Calculated properties

Crystal  Symmetry  Theory  Largest stress-optical coefficient [per TPa]  Highest AO figure of merit for longitudinal acoustic waves [10⁻¹⁵ s³/kg]  Brillouin figure (n⁷p²/ρv)_max [10⁻⁹ m² s/kg]
orthorhombic Na3AlP2 (sodium aluminum phosphide)  #72  r2SCAN+rVV10  18.72  5.38  158